WMo₂VTe₈ (space group P3m1), neutral v_Te defect (site 4 of 8), relative to the pure elements, supercell of 36 atoms / LDA (remark: doubtful: it includes the strain energy of another functional's geometry) / defect formation enthalpy ΔHf 2.32 eV
Co₂PdAu₆ (space group C2/m) / MACE-MPA-0 (machine-learned potential) / ΘD (elastic) 189.7 K
Hf₂Pt₉Sb (space group P4/mmm), neutral V_Pt defect (site 2 of 4), supercell size: 24 atoms / GGA-PBEsol / DOS near EF (about ±0.4 eV) 0.416 states/eV per atom
InGaPSb (space group P3m1), (112̄0) surface plane, 8.4 Å thick layer / GGA-PBEsol / mean nearest-neighbour distance 2.488 angstrom / slab thickness between the outermost nuclei 7.610 angstrom / min. internuclear distance 2.344 angstrom
Sc₆SiTe₅ (space group C2/m) / r²SCAN / average volume per atom 24.9 Å3/atom
Y8CP3S4 (space group R-3m), neutral Y vacancy (next to 3 P and 3 S), 32-atom cell, from the pure elements / SevenNet-l3i5 (machine-learned potential) / defect formation enthalpy ΔHf 3.08 eV
Mg2LaPd (space group Cmcm), Cd substituting for Mg, 1 in 12 / r²SCAN / substitutional energy -0.25 eV
TiIr (space group Cmcm) / LDA / DOS near EF (about ±0.4 eV) 0.816 states/eV per atom